| compound | space group | case | method | remark | ionisation energy [eV] |
|---|---|---|---|---|---|
| double perovskite barium gadolinium niobate(100) slab | I4/m | O-terminated, with O and Ba2GdNbO2 beneath, from the bulk band edges | r²SCAN | - | 5.9 |
| mcconnellite (cuprous chromite) | - | (11-20) surface plane, CuCrO2-terminated, with CuCrO2 beneath, from the bulk band edges | HSE06 | - | 5.3 |
| Ba2Si (dibarium silicide) | Pnma | (101) surface plane, Ba-terminated, with Si beneath, from the bulk band edges | r²SCAN | - | 2.2 |
| monoclinic wolframite-type copper tungstate(100) slab | - | terminated by half a layer of Cu, with O beneath, from the bulk band edges | HSE06 | - | 7.8 |
| rock-salt manganese(II) oxide(110) slab | - | MnO-terminated, with MnO beneath, from the bulk band edges | r2SCAN+U | - | 4.5 |
| CaTiF6 | Fm-3m | (100) surface, ending in F over CaTiF4, from the bulk band edges | HSE06 | - | 11.1 |
| BeP2 (beryllium diphosphide) | C2/c | (001) surface plane, BeP-terminated, with 2 P beneath, from the bulk band edges | HSE06 | - | 5.3 |
| InVO4 (indium vanadate) | Cmcm | (110) surface plane, O-terminated, with V and 2 O beneath, from the bulk band edges | r²SCAN | - | 10.4 |
| cubic zinc indium sulfide(211) slab | - | terminated by half a layer of InS2, with ZnInS2 beneath, from the bulk band edges | r²SCAN | - | 7.4 |
| Bi2P4O13 | C2/c | (20-1) surface, ending in O over O and 2 O, from the bulk band edges | r²SCAN | - | 8.7 |
| Na2CuV2O4F6·2H2O(001) slab | P21/c | H-terminated, with H and O beneath, from the bulk band edges | r²SCAN | - | 5.8 |
| Ba2V2O7 (barium pyrovanadate) | P-1 | (010) surface plane, O-terminated, with VO beneath, from the bulk band edges | r²SCAN | - | 7.2 |
| SrBeF4 (strontium fluoroberyllate) | P21/c | (001) surface plane, F-terminated, with F, Sr and BeF beneath, from the bulk band edges | r²SCAN | - | 9.3 |
| C8H8BF2LiN2O4(010) slab | P21/m | terminated by O (out of ON), with O, C, LiBF2, C, O, ON, C, 2 H, C, C, 2 H, 2 H, C, C, 2 H, C, ON, O, C, LiBF2, C, O, ON and C beneath, from the bulk band edges | HSE06 | - | 9.6 |
| C2H7GdO8S(01-1) slab | P-1 | O-terminated, with H beneath, from the bulk band edges | r2SCAN+rVV10 | - | 7.6 |
| triclinic WO3 | P-1 | (010) surface, ending in 2 O over W2O3, from the bulk band edges | r²SCAN | - | 8.1 |
| BaTeS3(011) slab | Pnma | terminated by half a layer of Te, with S beneath, from the bulk band edges | r2SCAN+rVV10 | - | 5.5 |
| Na2AuBi(310) slab | Cmcm | Bi-terminated, with Na beneath, from the bulk band edges | r2SCAN+rVV10 | - | 3.6 |
| Ba4MnSn3O12(211) slab | Im-3m | terminated by half a layer of O, with Ba2MnSnO2 beneath, from the bulk band edges | r2SCAN+U | - | 6.2 |
| Ba(N3)2 | P21/m | (011) surface, ending in 4 N over N, from the bulk band edges | r²SCAN | - | 6.3 |
| Ca2SiS4 (calcium thiosilicate) | Pnma | (010) surface plane, terminated by half a layer of Ca, with S beneath, from the bulk band edges | HSE06 | - | 5.8 |
| Ba3Ti2O7(250) slab | Fmm2 | terminated by BaO2 (out of Ba3Ti2O7), with BaTiO2 (out of Ba3Ti2O7), Ba2TiO5 (out of Ba3Ti2O7), Ba2Ti2O5 (out of Ba3Ti2O7) and Ba3Ti2O7 beneath, from the bulk band edges | r²SCAN | - | 4.8 |
| LaTmO3 | Pnma | (001) surface, ending in 2 O over O, from the bulk band edges | r²SCAN | 4f levels left out | 5.7 |
| AgTaO3 (silver tantalate) | P4/mbm | (101) surface plane, O-terminated, with AgTaO beneath, from the bulk band edges | HSE06 | - | 7.2 |
| RhSbS(210) slab | P213 | S-terminated, with S and 2 Rh beneath, from the bulk band edges | r²SCAN | - | 5.4 |
| ordered Ba2Ge0.5Si0.5S4(010) slab | Pmc21 | Ba-terminated, with 2 S beneath, from the bulk band edges | HSE06 | - | 5.2 |
| β-magnesium pyrovanadate(01-1) slab | - | O-terminated, with O beneath, from the bulk band edges | HSE06 | - | 9.4 |
| Ba2SrAs4(010) slab | Fdd2 | BaAs-terminated, with SrAs2 beneath, from the bulk band edges | r2SCAN+rVV10 | - | 3.4 |
| K2Sn(NH2)6 | R-3 | (0001) surface, ending in K over 3 H, from the bulk band edges | r²SCAN | - | 4.4 |
| BaBiO2I(110) slab | Cmcm | Ba-terminated, with I beneath, from the bulk band edges | HSE06 | - | 5.0 |
| C5H9CdClN2S3(010) slab | P-1 | S-terminated, with C, H, H and H beneath, from the bulk band edges | r2SCAN+rVV10 | - | 6.9 |
| rutile nickel fluoride(110) slab | P42/mnm | F-terminated, with Ni2F2 beneath, from the bulk band edges | r2SCAN+U | - | 8.8 |